Simulation summary

monoclinic CaInP2O8 (space group No. 12) was studied in DFT-r2SCAN, where its elastic constant (C46) equals 3.0 GPa.
Nb5Fe (space group P4/mmm) was studied in DFT-r2SCAN, where its elastic constant (C66) equals 20.1 GPa.
Within DFT-r2SCAN, rhombohedral PtY8As3Se4 (space group No. 166) is found to have an elastic constant (C11) of 115 GPa.
Within DFT-r2SCAN, Ti5RuZn4 (space group P4/mmm) is found to have an elastic constant (C33) of 156 GPa.
Within DFT-r2SCAN, cubic ZnRhNiFe (space group No. 216) (remark: elastically unstable) is found to have an elastic constant (C11) of 163 GPa, an elastic constant (C12) of 198 GPa and an elastic constant (C44) of 116 GPa.
Within DFT-r2SCAN, tetragonal VNb2Ta (space group No. 123) is found to have an elastic constant (C66) of 22.6 GPa.
Within DFT-r2SCAN, orthorhombic MnLa2Ge4 (space group No. 38) is found to have an elastic constant (C12) of 28.1 GPa.
Within DFT-r2SCAN, NiCu (space group Fd-3m) (remark: elastically unstable) is found to have an elastic constant (C11) of 169 GPa, an elastic constant (C12) of 196 GPa and an elastic constant (C44) of 138 GPa.
Within DFT-r2SCAN, monoclinic Pt8Pd2V (space group No. 12) is found to have an elastic constant (C46) of 1.6 GPa.
tetragonal Zn3FeSc4 (space group No. 123) was studied in DFT-r2SCAN, where its elastic constant (C44) equals 38.8 GPa.
orthorhombic GaLaN (space group No. 63) was studied in DFT-r2SCAN, where its elastic constant (C66) equals 14.8 GPa.
FeAuO (space group Cm) was studied in DFT-r2SCAN, where its elastic constant (C46) equals 3.3 GPa.
Within DFT-r2SCAN, monoclinic MnGe2 (space group No. 12) is found to have an elastic constant (C55) of 20.0 GPa, an elastic constant (C25) of 7.4 GPa and an elastic constant (C35) of -11.3 GPa.
Within DFT-r2SCAN, V3Zn (space group Cmmm) is found to have an elastic constant (C13) of 40.4 GPa.
rhombohedral Mn3Co3S8 (space group No. 166) was studied in DFT-r2SCAN, where its elastic constant (C44) equals 19.0 GPa.
Within DFT-r2SCAN, tetragonal Sn4Pd3MnLa2 (space group No. 115) is found to have an elastic constant (C44) of 8.9 GPa.